First-principles data

formula  space group  system  method  a [angstrom]  lattice constant c [angstrom]  ρ [g/cc]  average nearest-neighbor distance [angstrom]  distance from boron to the closest atom in its first coordination shell [angstrom]  maximum first-shell B–neighbour separation r_max [angstrom]
B2Al2NP3  P3m1, no. 156  -0.5% [11-20] uniaxial strain  r2SCAN  3.313  11.33  2.821  1.946  1.590  2.019